Computed values

Task: estimate the PBEsol on r2SCAN geometries result for Ni substituting for Al at the (112) antiphase boundary in NiAl (nickel monoaluminide) (space group Pm-3m, cubic) (displacement vector 1/2[11-1]) (remark: not checked against measurements).
Answer: ΔE_seg (site adjacent to the fault plane, nearest position, negative = segregation favored) -0.553 eV

Q: What does r2SCAN give for Mn replacing Ta at the coherent twin interface with (112) twin plane in Ta (tantalum) (space group Im-3m, cubic) (after a lateral shift from the ideal structure) (remark: not checked against measurements; the reference site may not be converged)?
A: The ΔE_seg (site adjacent to the fault plane, nearest position, negative = segregation favored) is -0.063 eV.

Task: estimate the PBEsol on r2SCAN geometries result for Hf on Al's site at the antiphase boundary on (111) in Al3Sc (space group Pm-3m) (with a shift of 1/2[1-10]) (remark: not checked against measurements).
Answer: ΔE_seg (site adjacent to the fault plane, nearest position, negative = segregation favored) -0.334 eV and ΔE_seg (most favorable site near the fault, negative = segregation favored) -1.520 eV

Q: What does rev-vdW-DF2 give for B_Ti in C49-TiSi2(021) (Si termination, site depth 4.2 Å) (axes a < c < b, B relaxes off the site) (remark: this method missed its lab check on pure metals; the real surface would probably be partly covered by its own adatoms; metastable, as a structure with a displaced host atom lies lower; reference state: a host atom moved far off its site)?
A: The segregation energy E_seg with respect to the same type of site at a depth of 4.5 Å (negative if this site is favoured) is 0.26 eV.

Q: What does PBEsol on r2SCAN geometries give for Ni replacing Ti at the metal-centered coherent twin boundary (cations on the twin plane), (111), in TiN (titanium nitride) (space group Fm-3m, cubic) (remark: not checked against measurements; the reference site may not be converged; a lower structure may be missing)?
A: The ΔE_seg (site adjacent to the fault plane, nearest position, negative = segregation favored) is 0.163 eV.

Task: estimate the RPBE on r2SCAN geometries result for Pd on Al's site at the antiphase boundary on (110) in RuAl (space group Pm-3m) (with a shift of 1/2[1-11], after sliding sideways from the ideal structure) (remark: not checked against measurements).
Answer: ΔE_seg (site adjacent to the fault plane, nearest position, negative = segregation favored) -0.476 eV

Q: What does PBEsol on r2SCAN geometries give for O on Si's site at the single Shockley stacking fault (4,2) on (0001) in SiC (space group P63mc) (6H polytype, Zhdanov numbers counted towards the Si face, charge 0) (remark: not checked against measurements)?
A: The ΔE_seg (site adjacent to the fault plane, nearest position, negative = segregation favored) is 0.019 eV and the ΔE_seg (most favorable site near the fault, negative = segregation favored) is -0.004 eV.

Q: What does PBEsol on r2SCAN geometries give for Au on Cu's site at the top of the slip by 1/2[1-10] on (110) in Cu (space group Fm-3m) (remark: not checked against measurements)?
A: The ΔE_seg (site adjacent to the fault plane, nearest position, negative = segregation favored) is 0.011 eV and the ΔE_seg (most favorable site near the fault, negative = segregation favored) is -0.031 eV.

Task: estimate the PBEsol on r2SCAN geometries result for Zn replacing Ru at the peak of the γ-surface path for a 1/3[-12-10] displacement on (10-10) in Ru (ruthenium) (space group P63/mmc, hexagonal) (remark: not checked against measurements).
Answer: ΔE_seg (site adjacent to the fault plane, nearest position, negative = segregation favored) -0.377 eV and ΔE_seg (most favorable site near the fault, negative = segregation favored) -0.544 eV

Task: estimate the RPBE on rescaled rev-vdW-DF2 geometries result for Ge substituting for one Al atom in the outermost atomic layer of Al-terminated θ-CuAl2(001) (remark: the same calculation in rev-vdW-DF2 missed its lab check on pure metals; reference state: not fully relaxed; reference state: run without spin, though it may be magnetic).
Answer: segregation energy E_seg with respect to the same type of site at a depth of 4.7 Å (negative if this site is favoured) -0.46 eV

Q: What does r2SCAN give for Si substituting for Rh at the (110) antiphase boundary in RhAl (rhodium aluminide) (space group Pm-3m, cubic) (1/2[1-11] shift, after a sideways translation away from the ideal geometry) (remark: not checked against measurements)?
A: The ΔE_seg (site adjacent to the fault plane, nearest position, negative = segregation favored) is -1.500 eV.

Task: estimate the PBEsol on r2SCAN geometries result for Os_Pt at the (111) intrinsic stacking fault in Pt (platinum) (space group Fm-3m, cubic) (remark: not checked against measurements).
Answer: ΔE_seg (site adjacent to the fault plane, nearest position, negative = segregation favored) -0.004 eV and ΔE_seg (most favorable site near the fault, negative = segregation favored) -0.028 eV